compound; space group; case; theory; remark; result; lab value
tetragonal Mg4GaSn5; P4/mmm; +3% uniaxial strain along [110]; r2SCAN meta-GGA; -; "R(589 nm) 71.45 %; optical constant n at 193 nm 0.233; 193 nm extinction coefficient 2.038"; -
YFeO3; R-3c; -; GGA-PBEsol; doubtful; "R(589 nm) 12.30 %; optical constant n at 589 nm 1.410; 589 nm extinction coefficient 0.789; optical constant n at 193 nm 2.161; 193 nm extinction coefficient 0.850"; -
simple hexagonal silicon; P6/mmm; started as P6/mmm; PBEsol+D3; -; "R(589 nm) 69.94 %; optical constant n at 589 nm 5.140; 589 nm extinction coefficient 5.541; optical constant n at 193 nm 0.400; 193 nm extinction coefficient 2.811"; Si (Fd-3m): refractive index = 3.42 (infrared)
tetragonal Ga5Bi2AsSb2; I-4m2; -; GGA-PBEsol; -; "R(589 nm) 41.20 %; optical constant n at 589 nm 3.663; 589 nm extinction coefficient 1.782; optical constant n at 193 nm 0.741; 193 nm extinction coefficient 2.197"; -